When a surface Ru atom (bonded to H, O and 9 Ru; 1.1 Å below the adsorbate-free surface's top heavy atom; one of 2 alike) beside reacted H2Se (split into HSe (on Ru) and H (on Ru)) on O(2×2)/Ru(0001) surface with hcp-site O at 1/4 ML coverage (0.99 nm⁻² coverage) is calculated with r2SCAN ΔSCF on r2SCAN+rVV10 geometries (remark: its lab check passed, but had no case like this; other products may be lower), the EB(Ru 3d5/2) (EF = 0, calibrated to one experimental line) is 280.06 eV, the ruthenium 3d5/2 core-electron binding energy shift (ΔCEBE) from the same level in the substrate is 0.07 eV, the Ru 3d5/2 initial-state shift vs. the substrate line is 0.13 eV and the screening component of the substrate-referenced ruthenium 3d5/2 binding-energy shift is -0.06 eV.

We ran RPBE ΔSCF on r2SCAN+rVV10 geometries on a surface Ru atom (bonded to 6 Al and 4 Ru, and to O of the adsorbate; 0.1 Å above the adsorbate-free surface's top heavy atom) beside intact adsorbed H2O on bare RuAl(110) surface (1.00 nm⁻² coverage) (remark: its lab check passed, but had no case like this; its calibration, in a metal, may not carry over) and found that its EB(Ru 3d5/2) (EF = 0, calibrated to one experimental line) is 278.79 eV.